Computed values

PBEsol predicts that IrV5 (space group Cmmm) has a density of states within about 0.2 eV of the Fermi level of 0.775 states/eV per atom. PBEsol gives Ni4CoPd4 (space group I4/mmm) a density of states within about 0.2 eV of the Fermi level of 1.278 states/eV per atom, a spin polarisation near the Fermi level of -75.07 % and a largest spin moment on one atom of 2.014 μB. LAK gives RuScSr2O6 (space group P4/mmm) a density of states within about 0.2 eV of the Fermi level of 0.682 states/eV per atom. HSE06 gives NiHfSi3 (space group P2/m) ((100) biaxial strain, ε_∥ = +1.6%, ε_⊥ = 0) a density of states within about 0.2 eV of the Fermi level of 0.153 states/eV per atom, an energy relative to the unstrained cell of 9.427 meV/atom and a mean in-plane stress, positive in tension of 6.227 GPa. r²SCAN predicts that Co2CuIn4 (space group C2/m) (on the lattice of Co2CuAl4) has a density of states within about 0.2 eV of the Fermi level of 0.514 states/eV per atom, a spin polarisation near the Fermi level of -45.79 % and a largest spin moment on one atom of 1.021 μB. r2SCAN+rVV10 gives Hf3SSe2Te3 (space group P3m1) (+1.6% biaxial strain in the (0001) plane) a density of states within about 0.2 eV of the Fermi level of 0.155 states/eV per atom, an energy relative to the unstrained cell of 4.522 meV/atom and a mean in-plane stress, positive in tension of 1.811 GPa. BLYP predicts that Ni7Ga (space group I4/mmm) (on the lattice of Fe7Ga) has a density of states within about 0.2 eV of the Fermi level of 1.333 states/eV per atom, a spin polarisation near the Fermi level of -43.94 % and a largest spin moment on one atom of 0.477 μB. LDA predicts that Ir4HgGa3 (space group P4/mmm) (on the lattice of Ir4ZnGa3) has a density of states within about 0.2 eV of the Fermi level of 0.211 states/eV per atom. r²SCAN gives Ag6Co (space group R-3m) a density of states within about 0.2 eV of the Fermi level of 0.314 states/eV per atom, a spin polarisation near the Fermi level of -11.37 % and a largest spin moment on one atom of 2.027 μB. PBEsol predicts that a 2D slab of WNI has a density of states within about 0.2 eV of the Fermi level of 0.519 states/eV per atom. BEEF-vdW gives PbSnCdSe3 (space group I4mm) a density of states within about 0.2 eV of the Fermi level of 0.067 states/eV per atom. HISS gives Ru2CoPt4Cu (space group P4/mmm) a density of states within about 0.2 eV of the Fermi level of 0.369 states/eV per atom, a spin polarisation near the Fermi level of -30.22 % and a largest spin moment on one atom of 2.753 μB.